DFT results

[r2SCAN] Sm4Pd10In21 [C2/m]: nearest neighbours (Pd–In) = 2.66 Å, nearest neighbours (Sm–In) = 3.18 Å
[r2SCAN] Cu3PO4 [I-42m]: nearest neighbours (P–O) = 1.55 Å, nearest neighbours (Cu–O) = 2.10 Å
[r²SCAN+rVV10] AgSe6Cl2 [P-1]: nearest neighbours (Se–Se) = 2.36 Å, nearest neighbours (Ag–Cl) = 2.50 Å
[r2SCAN] KIn2F8 [C2/m]: nearest neighbours (F–F) = 1.93 Å, nearest neighbours (In–F) = 2.09 Å, nearest neighbours (K–F) = 2.79 Å
[r2SCAN] Sc12MgFe6 [Im-3]: nearest neighbours (Fe–Fe) = 2.15 Å, nearest neighbours (Sc–Fe) = 2.55 Å, nearest neighbours (Sc–Mg) = 3.23 Å
[r²SCAN+rVV10] C4H12CaO10 [P-1]: nearest neighbours (H–O) = 0.98 Å, nearest neighbours (H–C) = 1.10 Å, nearest neighbours (C–O) = 1.25 Å, nearest neighbours (Ca–O) = 2.39 Å
[r2SCAN] Y2PdPt4Ga3 [P-4m2]: nearest neighbours (Pt–Ga) = 2.43 Å, nearest neighbours (Pd–Pt) = 2.68 Å, nearest neighbours (Y–Pt) = 3.01 Å
[r2SCAN] KNaP3 [Fmmm]: nearest neighbours (P–P) = 2.15 Å, nearest neighbours (Na–P) = 3.02 Å, nearest neighbours (K–P) = 3.32 Å